DFT results

W2TiS2Se4 in P3m1
functional: r2SCAN+D3(BJ)
density of states within about 0.2 eV of the Fermi energy: 0.269 states/eV per atom

Mg6FeS6O2 in I4/mmm, No. 139
functional: HSE06 hybrid DFT
volume: 16 Å^3/atom

C6H11F6N2P in P21/c
functional: r2SCAN+D3(BJ)
distance from C to its farthest first-shell neighbor: 1.090 Å

MgZn2Te3 in Cc, No. 9
functional: DD-RSH-CAM
computed electronic band gap: 2.7 eV

WRhPd6 in P4/mmm, No. 123
functional: SevenNet-l3i5 (machine-learned potential)
volume: 15 Å^3/atom

C6H16B2Cl4N2 in P-1, No. 2, biaxially strained by +3% in the (001) plane
functional: rVV10
effective mass of electrons: 1.09 m₀

RbLiTeBr4Cl2 in C2
functional: DFT (PBEsol)
mean bond length between the Rb site and its 6 nearest neighbours: 3.369 Å

Cd4HgSe2Te3 in R3m, No. 160, uniaxial strain ∥ [11-20]: +1.2%
functional: HSE06 hybrid DFT
computed electronic band gap: 0.7 eV

PdSiSe3 in C2/m, No. 12
functional: GW (G0W0 from r2SCAN)
computed electronic band gap: 2.0 eV

BaSrSTe in R3m, No. 160
functional: HSE06 hybrid DFT
E_f: -2.1 eV atom⁻¹

VPd5 in Cmmm, No. 65
functional: PBEsol+DMFT
largest paramagnetic-state d-shell local moment at long times: 1.131 μB
largest unscreened (instantaneous) d-shell local moment: 2.183 μB
quasiparticle mass enhancement factor m*/mb: 1.703

SnTe3 in P4/mmm
functional: DFT (PBEsol)
volume: 31 Å^3/atom

TiN2O6F2 in P-3m1
functional: evGW0@r2SCAN
computed electronic band gap: 3.6 eV

C4H6N4O3Se2 in P-1, No. 2, at 2 gigapascals
functional: DD-RSH-CAM
computed smallest valence-to-conduction band gap at the same k-point: 5.705 eV

Pd4NiAgSn2 in Pmmm
functional: MS1
remark: doubtful: it includes the strain energy of another functional's geometry
E_f: -0.4 eV atom⁻¹

Sr2Au6In in Fm-3m, No. 225
functional: vdW-DF3-opt2
computed electronic band gap: 0.0 eV

HfSn2PtSe8 in P2/m
functional: rev-vdW-DF2
volume: 25 Å^3/atom

ordered W1.5Mo0.5Si in Fmm2, No. 42
functional: DFT-LDA
density of states within about 0.2 eV of the Fermi energy: 0.616 states/eV per atom

MnPd2Al4 in R-3m, No. 166
functional: HISS
computed electronic band gap: 0.0 eV

Al5N3PAs in Imm2, +1% biaxial strain in the (010) plane
functional: DFT (PBEsol)
density of states within about 0.2 eV of the Fermi energy: 0.050 states/eV per atom

1T-niobium diselenide
functional: rev-vdW-DF2
density of states within about 0.2 eV of the Fermi energy: 0.580 states/eV per atom
Fermi-surface average of vF: 4.818 10⁵ m/s

SrCaS2O8 in R-3, -0.8% uniaxial strain along [0001]
functional: HSE06 hybrid DFT
computed smallest valence-to-conduction band gap at the same k-point: 8.095 eV
mh* (harmonic average over directions): 2.940 m₀
E(ε) − E(0): 0.187 meV atom⁻¹
uniaxial stress σ (positive in tension): -0.333 GPa

Pb3Cd2Se2Te3 in R3m, No. 160
functional: HSE06 hybrid DFT
computed smallest valence-to-conduction band gap at the same k-point: 1.223 eV

B2CS in I-42d, No. 122
functional: r2SCAN meta-GGA
computed smallest valence-to-conduction band gap at the same k-point: 1.647 eV